Calculated properties

We ran r²SCAN+D4 on V_Au⁰ (site 2 of 3) in Au₅Cu₃ (Cmmm) (simulation box of 32 atoms) and found that its average DOS within approximately ±0.4 eV of the Fermi level is 0.281 states/eV per atom. When Ca₂Mg₅Y (100) (I4/mmm) (5.3 Å slab) is calculated with HSE06 hybrid DFT (remark: doubtful: it includes the strain energy of another functional's geometry), the E_surf is 0.70 J/m^2. When Ti_In (site 1 of 2) in Ag₂In₂Se₆Si (Cc) (site fraction 1/8) is calculated with HSE06 hybrid DFT, the calculated widest band gap in the vicinity of the Fermi level is 1.567 eV, the calculated ε(lowest unoccupied) − ε(highest occupied) is 1.567 eV, the total spin magnetic moment of the cell is 1 μ_B and the maximum site-projected spin moment is 0.907 μ_B. In experiments on undoped Ag2In2Se6Si (Cc), the optical gap is 1.72 eV (single crystal, 200 K). We ran r2SCAN meta-GGA on Sb_Mg in güggenite (Cu₂MgO₃) (site fraction 1/8) and found that its average DOS within approximately ±0.4 eV of the Fermi level is 0.417 states/eV per atom. When the (010) surface of HNiOCl (R3m) (4.9 Å film) is calculated with r2SCAN meta-GGA, the calculated energy band gap is 1.41 eV. We ran PBEsol+D3 on La₂OS₂ (010) (Cmc2₁) (7.6 Å slab) (remark: doubtful: it includes the strain energy of another functional's geometry) and found that its E_surf is 1.09 J/m^2. When Ga_Zn in Cs₃H₅Zn (I4/mcm) (site fraction 1/4) is calculated with r2SCAN meta-GGA, the cell length a is 8.275 Å, the unit-cell edge length c is 12.33 Å, the mean dopant–neighbour distance over the 4 closest atoms is 1.601 Å and the volume change per atom is 1.634 %. When Zn8SeTe7 (Pmm2) is calculated with HSE06 hybrid DFT, the mean atomic volume is 28.2 Å³ per atom. We ran OFR2 on Asᵢ⁰ in As₃GeIr₄La₂ (P4̄m2) (simulation box of 30 atoms) and found that its average DOS within approximately ±0.4 eV of the Fermi level is 0.518 states/eV per atom. When Ta_Nb in NbPtRh₂ (P4/mmm) (site fraction 1/8) is calculated with GGA-PBEsol, the average DOS within approximately ±0.4 eV of the Fermi level is 0.567 states/eV per atom. We ran AM05 on Sn_Si (5-fold site) in PdSi₃Sr (I4mm) (site fraction 1/27) (remark: doubtful: it includes the strain energy of another functional's geometry) and found that its energy of substitution is 0.40 eV. We ran r²SCAN+rVV10 on Mn₂PbSc₂Si (Imma) and found that its average DOS within approximately ±0.4 eV of the Fermi level is 0.560 states/eV per atom, its spin polarization P close to the Fermi level is -31.04 %, its maximum site-projected spin moment is 3.916 μ_B and its ΔE_mix vs. P4/nmm ScMnPb and P4/nmm ScMnSi is 72.28 meV per atom. We ran OFR2 on Al_Nb⁰ in Al₄Nb₂Y (I4/mmm) (simulation box of 28 atoms) (remark: doubtful: the average over energy may be far from the value at the Fermi level itself, and can even change the other way) and found that its average DOS within approximately ±0.4 eV of the Fermi level is 0.583 states/eV per atom. When CdZnO2 (Pna21) is calculated with DFT-LDA (remark: doubtful: it includes the strain energy of another functional's geometry), the heat of formation is -1.36 eV per atom. When Al₅Co₂Cu₂Ru (Amm2) is calculated with r2SCAN meta-GGA, the density is 6.412 g/cc, the mean nearest-neighbour distance is 2.509 Å, the cell length a is 2.988 Å, the b is 4.077 Å, the unit-cell edge length c is 20.44 Å and the average bond length from Co to its 8 closest atoms is 2.513 Å. When P_Se (next to 1 Mg and 3 Zn) in MgSe₂Zn (P3m1) (site fraction 1/18) is calculated with r2SCAN meta-GGA, the energy of substitution is 2.61 eV. We ran HSE06 hybrid DFT on AgCa₂ (I4/mmm) (remark: doubtful: it includes the strain energy of another functional's geometry) and found that its heat of formation is -0.18 eV per atom. We ran HSE06 hybrid DFT on the (100) surface of YSc4AlN6 (C2/m) (4.7 Å film) (remark: doubtful: it includes the strain energy of another functional's geometry) and found that its E_surf is 3.33 J/m^2. When GaMgPd (010) (Pnma) (8.3 Å slab) is calculated with GAM (remark: doubtful), the average DOS within approximately ±0.2 eV of the Fermi level is 0.322 states/eV per atom. When a neutral Sc-on-Au antisite (site 1 of 2) in ScAuO3 (Cmmm) (30-atom cell) is calculated with vdW-DF2, the calculated widest band gap in the vicinity of the Fermi level is 1.392 eV and the calculated ε(lowest unoccupied) − ε(highest occupied) is 1.392 eV. We ran GGA-PBEsol on V_Fe⁰ (site 2 of 2) in FeLa (P6₃/mmc) (simulation box of 32 atoms) and found that its average outward displacement of the defect's nearest neighbors is -0.110 Å and its maximum host-atom displacement is 0.110 Å. We ran HSE06 hybrid DFT on CaCuMg (100) (P4/nmm) (4.2 Å slab) and found that its E_vac − E_F is 2.75 eV. We ran TM on V_Ge⁰ in AlGeNi₄ (Pmc2₁) (simulation box of 24 atoms) and found that its average DOS within approximately ±0.4 eV of the Fermi level is 0.712 states/eV per atom. We ran GGA-PBEsol on GePdPt (I4̄m2) and found that its Debye temperature derived from elastic moduli is 249.1 K.